Calculated properties

Within ωB97M-V/SMD//B3LYP-D4, the second transition state in the aqueous cleavage of the Ta-N bond of TaO(OH)2-NHTaO(OH)2 (a cluster model of the oxidised surface of a nitride of Ta) by HF2⁻ (3 further explicit waters, etchant at 1 mol/L, a path on which the metal first binds the new group; at this point: Ta-F forms and H transfer) is found to have a Ta-N Wiberg bond order (bond to the leaving group) of 0.51, an intrinsic atomic orbital charge on the central Ta of 1.94 e, an intrinsic atomic orbital charge on the leaving N of -0.96 e and a Ta-F Wiberg bond order (forming bond) of 0.03.